Calculated properties

| compound | symmetry | case | theory | remark | result |
|---|---|---|---|---|---|
| KCr(C2O4)2·2H2O | C2/m, no. 12 | - | r2SCAN+SOC | - | magnetocrystalline anisotropy constant 0.053 MJ/m³; magnetocrystalline anisotropy energy 0.077 meV per magnetic atom |
| Cs8I4Br3 | C2/m, no. 12 | - | r2SCAN+rVV10 | - | E_above_hull 61 meV atom⁻¹; atomization energy per atom 2.82 eV per atom; volumetric mass density 3.59 g cm⁻³; ΔH_f (incl. SOC) -1.716 eV per atom |
| MnBi6Te10 | R-3m, no. 166 | - | r2SCAN+SOC | - | magnetocrystalline anisotropy constant 0.0070 MJ/m³; magnetocrystalline anisotropy energy 0.025 meV per magnetic atom |
| IrCoMn2Ti2Si2 | P-4m2, no. 115 | 193Ir Mössbauer spectrum | r²SCAN | - | Ir Mössbauer ΔE_Q 0.28 mm/s; V_zz(Ir) 1.81 ×10²¹ V/m²; EFG asymmetry parameter η at the Ir site 0.00 |
| AlZnIrTi | F-43m, no. 216 | - | GW (G0W0@r2SCAN) | - | calculated band gap 0.46 eV |
| Au2Ag3Pd3 | Pmmm, no. 47 | 197Au Mössbauer spectrum | r²SCAN | - | Au Mössbauer ΔE_Q 0.56 mm/s; V_zz(Au) 4.75 ×10²¹ V/m²; EFG asymmetry parameter η at the Au site 0.82 |
| ordered ZrPtCuIn0.5Al0.5 | P-4m2, no. 115 | - | r²SCAN | - | V_zz(Pt) 6.33 ×10²¹ V/m²; EFG asymmetry parameter η at the Pt site 0.69 |
| Ni8MnLa3 | R3m, no. 160 | - | r2SCAN+SOC | - | magnetocrystalline anisotropy constant -0.064 MJ/m³; magnetocrystalline anisotropy energy -0.073 meV per magnetic atom |
| Sr2Pt6GaB | R-3m | - | r²SCAN | - | V_zz(Pt) -21.0 ×10²¹ V/m²; EFG asymmetry parameter η at the Pt site 0.03 |
| AuNi2CoN | P4/mmm, no. 123 | 197Au Mössbauer spectrum | r²SCAN | - | Au Mössbauer ΔE_Q -0.53 mm/s; V_zz(Au) -5.00 ×10²¹ V/m²; EFG asymmetry parameter η at the Au site 0.00 |
| UHg3Rb2Br6 | C2/m, no. 12 | - | HSE06 | - | calculated minimum vertical gap between the valence and conduction bands 1.78 eV |
| AuMnTi2 | P4/mmm, no. 123 | - | r2SCAN+SOC | - | magnetocrystalline anisotropy constant 2.50 MJ/m³; magnetocrystalline anisotropy energy 1.0 meV per magnetic atom |
| TiFe6Ga6 | Immm | - | r2SCAN+SOC | - | orbital moment per Ti atom (M ∥ a) -0.015 Bohr magnetons; Ti orbital magnetic moment (spin quantization axis along b) -0.011 Bohr magnetons |
| HgK3F7 | Cm, no. 8 | - | r2SCAN shifted to the HSE06 gap | - | RI at 589 nm 1.25 |
| VMgO3 | P-1, no. 2 | - | r2SCAN+U | - | hole eff. mass (26° from [10−1]) 5.6 m_e; effective hole mass along a direction 20 degrees from the crystallographic b axis 7.9 m_e; hole eff. mass (12° from [1−11]) 24 m_e |
| Yb2CoOsO6 | P-1 | 189Os Mössbauer spectrum | r²SCAN | - | Os Mössbauer quadrupole coupling constant e²qQ 2.59 mm/s; V_zz(Os) 3.64 ×10²¹ V/m²; EFG asymmetry parameter η at the Os site 0.29 |
| Ag4HgCl8 | P-1 | - | r2SCAN+rVV10 | - | V_zz(Hg) -38.7 ×10²¹ V/m²; EFG asymmetry parameter η at the Hg site 0.03; magnitude of e²qQ/h at the Hg site 363 MHz; highest pure quadrupole resonance frequency of mercury 181 MHz |
| InCa2N2 | C2/m, no. 12 | - | r²SCAN | - | atomic volume 17.4 Å^3/atom |
| hexagonal InGaO3 | P63/mmc | N on O's site, site 2b at 0 0 0.25 | r2SCAN with HSE06 band edges | - | charge-state transition level (2+/3+) referenced to the VBM 0.80 eV |
| C4H14F5N2Sc | Ibam, no. 72 | holes | HSE06+SOC | The holes are so heavy that they may hop rather than move in bands, which the calculation assumes | absolute Seebeck coefficient S(T = 300 K) at doping level N = 1e+18 cm⁻³ 782 uV/K; absolute Seebeck coefficient S(T = 300 K) at doping level N = 1e+19 cm⁻³ 584 uV/K; absolute Seebeck coefficient S(T = 300 K) at doping level N = 1e+20 cm⁻³ 385 uV/K; absolute Seebeck coefficient S(T = 300 K) at doping level N = 1e+21 cm⁻³ 188 uV/K |
| CsTeF6 | R-3m, no. 166 | - | r2SCAN shifted to the HSE06 gap | - | calculated onset energy in excess of the band gap E_g 0.20 eV; direct absorption onset at α = 10 μm⁻¹ 1.81 eV; α_dir(589 nm) 0.00 per μm; photovoltaic efficiency limit of a 0.5 μm film from direct optical transitions 3.0 % |
| CaIn2O4 | Fd-3m | Pm on Ca's site, in the growth that favours it most | r2SCAN with HSE06 band edges | further charges may be stable | formation energy with the Fermi level at midgap -0.84 eV |
| Ta4Sr5O15 | P-3c1, no. 165 | electrons | HSE06+SOC | - | max. power factor/τ (Seebeck magnitude ≥ 100 μV/K, T = 300 K) 4.1 ×10¹⁰ W/(m K² s) |
| Ta(PO4)2 | Pnma | - | r2SCAN shifted to the HSE06 gap | - | static index of refraction (electronic only) 2.27; RI at 589 nm 1.27 |